{"formula": "Al(111) with 3.6 Cl/nm² on the terrace", "case": "etch step *AlCl2 + *Cl → AlCl3(g) (the Al is an adatom, and takes Cl from the terrace), 1.10 nm^2 surface supercell", "xc": "r2SCAN+rVV10", "Al-Cl separation at the saddle point (bond formed in the reaction) [Å]": 3.12, "minimum possible magnitude of the TS imaginary frequency [cm⁻¹]": 114}